Crystal & System & Method & Remark & Harmonic free energy of adsorption at 10 Pa (200 °C) [eV] & Harmonic free energy of adsorption at 10 Pa (300 °C) [eV] & Harmonic free energy of adsorption at 10 Pa (400 °C) [eV] \\
\hline
Mo(C5H7O2)3 adsorbed on the (110) facet of Mo & acac: acetylacetonate & optB88-vdW//rev-vdW-DF2 & the same calculation in rev-vdW-DF2 missed its lab check on binding energies & -4.73 & -4.31 & -3.90 \\
HF adsorbed on Si-terminated C49-TiSi2(021) (axes a < c < b) & - & RPBE//rev-vdW-DF2 & the same calculation in rev-vdW-DF2 missed its lab check on binding energies & 0.87 & 1.06 & 1.24 \\
CO(ads) on Ru(10$\bar{1}$1) & - & r2SCAN+rVV10//rev-vdW-DF2 & the same calculation in rev-vdW-DF2 missed its lab check on binding energies & -1.22 & -0.98 & -0.75 \\
MoI4 adsorbed on Si-terminated tetragonal MoSi2(112) & - & rev-vdW-DF2 & this method missed its lab check on binding energies; some starts fell apart, so it may be short-lived & -1.97 & -1.68 & -1.39 \\